| Compound | Symmetry | Case | Theory | Remark | Result | experimental value |
|---|---|---|---|---|---|---|
| brannerite-type CuV₂O₆ | No. 12 | - | PBEsol | doubtful | unit-cell parameter a 9.169 Å; lattice parameter b 3.528 Å; lattice parameter c 6.312 Å; calculated density 4.593 g/cc; average nearest-neighbor distance ⟨d_NN⟩ 1.739 Å; conventional-cell β 112.2 deg | - |
| orthorhombic YNiAl₄ | No. 63 | - | PBE | - | unit-cell parameter a 4.062 Å; lattice parameter b 15.40 Å; lattice parameter c 6.630 Å | - |
| tetragonal Pb₂NbZrO₆ | No. 123 | - | PBE | - | unit-cell parameter a 4.136 Å; lattice parameter c 8.278 Å; calculated density 8.145 g/cc; average nearest-neighbor distance ⟨d_NN⟩ 2.223 Å | - |
| tetragonal Cu₂ZnSnS₄ | No. 121 | +1% uniaxial strain along [001] | PBE | - | unit-cell parameter a 5.444 Å; lattice parameter c 11.07 Å; calculated density 4.449 g/cc; average nearest-neighbor distance ⟨d_NN⟩ 2.345 Å; minimum first-shell coordination distance d_min of Zn 2.377 Å; longest Zn–neighbour distance in the first coordination sphere 2.377 Å | unstrained Cu2ZnSnS4 (kesterite, I-42m): a = 5.427, c = 10.848 Å (powder, X-ray diffraction), density = 4.567 g/cm³ (powder, X-ray density, X-ray diffraction) |
| Ti3Ta3Al2C4 | P3m1 | - | r2SCAN | - | unit-cell parameter a 3.101 Å; lattice parameter c 18.71 Å; calculated density 8.403 g/cc; average nearest-neighbor distance ⟨d_NN⟩ 2.259 Å | - |
| orthorhombic CuO | No. 64 | -2.4% biaxial strain in the (001) plane | r2SCAN+rVV10 | - | unit-cell parameter a 3.813 Å; lattice parameter b 5.072 Å; lattice parameter c 7.993 Å; calculated density 6.836 g/cc; average nearest-neighbor distance ⟨d_NN⟩ 1.916 Å; minimum first-shell coordination distance d_min of O 1.916 Å | unstrained CuO (C2/c): density = 6.4 g/cm³ (293 to 298 K) |
| InGa4As5 | R3m | +0.8% uniaxial strain along [1-100] | PBE | - | unit-cell parameter a 4.150 Å; lattice parameter c 50.59 Å; calculated density 5.099 g/cc; average nearest-neighbor distance ⟨d_NN⟩ 2.504 Å; minimum first-shell coordination distance d_min of Ga 2.480 Å; longest Ga–neighbour distance in the first coordination sphere 2.527 Å | - |
| monoclinic SnSiO₄ | No. 5 | - | PBEsol | - | unit-cell parameter a 5.252 Å; lattice parameter b 9.313 Å; lattice parameter c 8.906 Å; calculated density 3.215 g/cc; average nearest-neighbor distance ⟨d_NN⟩ 1.700 Å; conventional-cell β 90.86 deg | - |
| Ti2IrPdSi4 | Pm | +3% biaxial strain in the (001) plane | r2SCAN | - | unit-cell parameter a 4.918 Å; lattice parameter b 4.014 Å; lattice parameter c 6.091 Å; calculated density 7.119 g/cc; average nearest-neighbor distance ⟨d_NN⟩ 2.464 Å; minimum first-shell coordination distance d_min of Si 2.421 Å | - |
| monoclinic Na₃Cu₅O₄ | No. 8 | -0.8% biaxial strain in the (001) plane | PBEsol | - | unit-cell parameter a 5.682 Å; lattice parameter b 5.993 Å; lattice parameter c 9.624 Å; calculated density 4.586 g/cc; average nearest-neighbor distance ⟨d_NN⟩ 1.938 Å; minimum first-shell coordination distance d_min of O 1.781 Å | - |
| rhombohedral Hf₄TiCN₄ | No. 160 | - | PBEsol | - | unit-cell parameter a 3.165 Å; lattice parameter c 38.48 Å; calculated density 12.38 g/cc; average nearest-neighbor distance ⟨d_NN⟩ 2.220 Å; minimum first-shell coordination distance d_min of Hf 2.217 Å; longest Hf–neighbour distance in the first coordination sphere 2.279 Å | - |
| orthorhombic Gd₃Pt₂Ga₉ | No. 71 | - | PBE+U | - | unit-cell parameter a 4.257 Å; lattice parameter b 10.13 Å; lattice parameter c 12.40 Å | - |